Calculated properties

At the rev-vdW-DF2//r2SCAN+rVV10 level, the reaction MoCl5 → MoCl4* + Cl* at a full inhibitor layer of (dimethylamino)trimethylsilane (bound by SiMe3(NMe2) → SiC3H9* + C2H6N*; 1.2 per nm²) on W(110), with half a layer of O in threefold hollows (2×1) (1.70 nm² cell) (remark: not checked against measurements) shows a transition-state energy relative to the separated reactants of -0.98 eV.
At the rev-vdW-DF2//r2SCAN+rVV10 level, the reaction O-[C3H9Si]* + Hf(OiPr)4 → O-Hf(OiPr)3* + [C3H9Si]OiPr (Hf(OiPr)4 = tetraisopropoxohafnium) at a full inhibitor layer of (dimethylamino)trimethylsilane (bound by SiMe3(NMe2) + H* → SiC3H9* + C2H7N; 2.5 per nm²) on amorphous HfO2 with 6.7×10¹⁴ OH/cm² (1.19 nm² of surface per supercell) (remark: not checked against measurements; one patch of a glass that a learned potential made) shows a transition-state energy relative to the separated reactants of 0.40 eV, a ΔEr for forming the adsorbed products from the non-interacting reactants of -0.53 eV and a reaction energy between isolated reactants and isolated products of -0.45 eV.
At the r2SCAN+rVV10 level, the reaction [C6H6N]* + MoO2Cl2 → Cl* + [C6H6N]MoO2Cl* at a full inhibitor layer of aniline (bound by aniline → C6H6N* + ½ H2; 4.0 per nm²) on Ru(0001), with a quarter layer of O in hcp hollows (2×2) (1.76 nm² cell) (remark: not checked against measurements; from a constrained structure, not a true saddle) shows a transition-state energy relative to the separated reactants of 0.64 eV and an Ea from the adsorbed state of 1.36 eV.
According to optB88-vdW//r2SCAN+rVV10, the reaction [C8H17S]* + Mo(CO)6 → [C8H17S]Mo(CO)5* + CO at a full inhibitor layer of 1-octanethiol (bound by OctSH → C8H17S* + ½ H2; 5.6 per nm²), less one molecule per cell, on clean (100)-oriented TiN surface (1.78 nm² of surface per supercell) (remark: not checked against measurements; from a constrained structure, not a true saddle; the reference layer relaxed to a lower form) has a transition-state energy relative to the separated reactants of 2.71 eV.